HSE06 on r2SCAN+rVV10 geometries run on AlN (wurtzite), Lu content 16.7% of cation sites, (0001) thin film, -2% epitaxial strain, one Al40Lu8N48 SQS supercell, lowest unconstrained path found for ferroelectric switching of 48 f.u. finished: calculated VBM–CBM gap (at the transition state) = 4.44 eV
scalar-relativistic r2SCAN run on two-atom system of uncharged He and Na in free space, most stable electronic state found within the spin-unrestricted approach finished: ⟨S^2⟩ at 2 Å separation = 0.75, ⟨S^2⟩ at 2.2 Å separation = 0.75, ⟨S^2⟩ at 2.4 Å separation = 0.75, ⟨S^2⟩ at 2.6 Å separation = 0.75, ⟨S^2⟩ at 2.8 Å separation = 0.75, ⟨S^2⟩ at 3 Å separation = 0.75
PBEsol ΔSCF on r2SCAN geometries run on monoclinic HfO2 in P21/c, Sn-Si pair (Sn_Hf–Si_Hf), charge 0, atom: Si with 4 O at 1.65 to 1.69 Å, part of the defect (remark: such values missed their lab check; the frozen core may make Si's shifts 10 to 20% too large) finished: Si 2p BE shift referenced to the silicon-on-hafnium defect with charge 0 = -0.13 eV
rev-vdW-DF2 run on reaction SiBr* → Br* + Si* on Si-terminated HfSi(210) (axes b < c < a) (remark: this method missed its lab check) finished: forward activation barrier from the adsorbed reactant = 0.10 eV
HSE06 on r2SCAN geometries run on a-In2O3, O atom (bonded to 3 In at 2.05 to 2.07 Å), sample 3, generated by quenching, no defect introduced (remark: such values missed their lab check; a learned potential made the glass) finished: electric quadrupole coupling constant C_Q of the O-17 nucleus = 3.90 MHz
hybrid DFT (HSE06) run on α-quartz SiO2 in P3221, As on Si's site next to interstitial H, charge -1, spin 1/2, about C1 symmetry, nucleus: Si with 4 O at 1.58 to 1.63 Å, 2.94 Å from the atom with the most spin (remark: this charge is never the stable one; the isotropic part lacks core polarization) finished: ²⁹Si principal hyperfine coupling constant (smallest in magnitude) = -21.1 MHz, ²⁹Si A-tensor principal component of second-largest magnitude = -21.7 MHz, silicon-29 hyperfine interaction along the principal axis of strongest coupling = -27.0 MHz
ωB97M-V//ωB97X-D3(BJ) run on gas-phase conversion of NbBr5 to NbBr4I via protonolysis by HI with release of HBr finished: κ_Eck at 100 °C for the highest-lying TS = 1.2, κ_Eck at 200 °C for the highest-lying TS = 1.1, κ_Eck at 300 °C for the highest-lying TS = 1.1, κ_Eck at 400 °C for the highest-lying TS = 1.1
r2SCAN+rVV10 run on bare W(110), reaction OctPO3H2 → C8H18O3P* + H* (by O-H scission; OctPO3H2 = octylphosphonic acid), 1.48 nm² cell (remark: crowded by its periodic images) finished: Bader partial charge on the reacting W atom in the transition-state structure = 0.10 e, Bader partial charge on the reacting O atom in the transition-state structure = -1.45 e, Bader partial charge on the reacting H atom in the transition-state structure = 0.32 e